When CuZr2S4 (space group Fd-3m) is calculated with r2SCAN with the coupling to phonons, the γ (r2SCAN) is 9.52 mJ/(mol K²).
We ran r2SCAN with the coupling to phonons on rhombohedral HgIn (space group R-3m, no. 166) and found that its γ (r2SCAN) is 4.68 mJ/(mol K²).